Simulation summary

H2O2 adsorbed on fluorinated rutile SnO2(110), with 4.7 terminal F and 4.7 bridging F per nm², coverage 0.78 per nm², intact / r2SCAN+rVV10 (remark: the gap nearly closes, so it's sensitive to the cell and method) / deformation energy of the surface 0.11 eV / adsorbate preparation energy 0.18 eV / interaction energy of the strained adsorbate and surface in the distortion/interaction analysis -0.95 eV / non-local dispersion part of the adsorption energy -0.16 eV / change in zero-point energy upon adsorption 0.07 eV / highest harmonic wavenumber of the adsorbate 3511 cm^-1
GaN(0001) with NH2 on three of every four top Ga atoms and NH3 on the fourth, with adsorbed Mo(CO)6, coverage 0.95 per nm², intact / r2SCAN+rVV10 (remark: the slab has an unscreened polarization field) / deformation energy of the surface 0.01 eV / adsorbate preparation energy 0.01 eV / interaction energy of the strained adsorbate and surface in the distortion/interaction analysis -0.49 eV / non-local dispersion part of the adsorption energy -0.34 eV